- PtRhSe2ICl (P-1, triclinic): rev-vdW-DF2 heat of formation -0.41 eV/atom
- PdSe (201) (P4_2/m, tetragonal): r2SCAN specific surface energy 0.84 J/m²
- RbLi2Bi2SbSe3S3 (C2/m, monoclinic): r2SCAN+rVV10 atomic volume 27.1 Å^3/atom
- Ac2CuGa3 (11-21) (P6/mmm, hexagonal): r2SCAN specific surface energy 1.02 J/m²
- Cs2ZnTe2 (Ibam, orthorhombic): HSE06 theoretical E_gap 2.92 eV
- Cs3Ta2As4O12Cl (P2_1/m, monoclinic): HSE06 theoretical minimum direct band gap 4.58 eV, theoretical fundamental gap including spin–orbit effects 4.40 eV
- Ni3Al4O9 (100) (C2/m, monoclinic): r2SCAN specific surface energy 0.87 J/m²
- CrZr2VN4 (Cm): r2SCAN modulus of elasticity in shear 166 GPa, Young's modulus 406 GPa
- Ac2ScGaO6 (P21/c): r2SCAN heat of formation -3.40 eV/atom
- CuGe6Te7 (R-3, rhombohedral): r2SCAN+rVV10 atomic volume 28.4 Å^3/atom
- SrCa2AlO4F (I4/mcm): PBEsol, at the ground state's structure estimated energy separation from the Ce³⁺ 5d state to the conduction band minimum 1.17 eV
- FeMo(BO3)2 (R-3): r2SCAN+U largest site-resolved magnetic moment 4.05 Bohr magnetons, μ0M 0.24 T, energy by which FM order is favored over the best competing order -100 meV per magnetic atom
- AgGaTe2 (Pna21): r2SCAN+rVV10 heat of formation -0.30 eV/atom [measured: AgGaTe2 (I-42d): formation enthalpy = -140.2 kJ/mol]
- NH4Mo3S6·NH3 (P-1, triclinic): r2SCAN+rVV10 heat of formation -0.64 eV/atom
- Mg5In4Ga2O8(PO4)4 (C2/m, monoclinic): r2SCAN+rVV10 atomic volume 10.8 Å^3/atom
- Ir2CuGa3 (001) (C2, monoclinic): r2SCAN specific surface energy 1.56 J/m²